Computed values

formula, space group, system, method, remark, result
SnSc₂As, R3̄m, -, HISS, -, lowest optical phonon frequency at Γ (imaginary shown as negative) 109.9 cm⁻¹
Co₂FeLa, C2/m, -, DFT-PBEsol, doubtful: it relaxed to a cell whose proportions differ from the given one's by over 8%, volume per atom 17 A^3/atom
SnInI₃, C2/m, -, DFT (LDA), -, volume per atom 37 A^3/atom
AlAgO₂, P6₃/mmc, applied [112̄0]–[0001] shear of +1.12%, DFT-r2SCAN, -, lowest optical phonon frequency at Γ (imaginary shown as negative) 48.07 cm⁻¹; mean phonon thermal conductivity κph at a temperature of 300 K 43.11 W/m-K; lattice thermal conductivity perpendicular to the c axis at 300 K 45.69 W/m-K; lattice thermal conductivity in the c direction at 300 K 37.96 W/m-K; Tr(κL)/3 at 300 K with zero isotopic mass variance 43.68 W/m-K
Al₂Y₆O, Fm3̄m, -, SevenNet-l3i5 (machine-learned potential), -, E_form -0.9 eV atom⁻¹
In2CS, P-4m2, -, TASK, -, me* 0.10 m0
AlGaZnSeS₂Te, P1, -, DFT-HSE06, -, computed bandgap energy 2.5 eV
Sr₂NBr, R3m, -, DFT (LDA), -, me* 0.24 m0
VLiBeO₄, I4̄, -, optB88-vdW, -, volume per atom 11 A^3/atom
ordered CaS₀.₅Se₀.₅, P4/mmm, biaxially strained by -1.5% in the (001) plane, BLYP+D3(BJ), -, computed bandgap energy 2.3 eV
Ti3V, Cmcm, -, BEEF-vdW, -, E_form 0.1 eV atom⁻¹
RuV₂Ti, F4̄3m, at 9 GPa, DFT-r2SCAN, without LO-TO splitting, highest phonon wavenumber at q = 0 (without LO–TO splitting) 303 cm⁻¹